AuInTe2 (P3m1), (11-20)-oriented surface, 4.5 Å film
functional: GGA-PBEsol
IP: 5.32 eV

zinc-blende GaN (F-43m), (110) surface, 9.6 Å film
functional: vdW-DF
IP: 5.82 eV
lab value: GaN (P63mc): ionisation energy 7.5 eV (p-type; sum of electron affinity and band gap)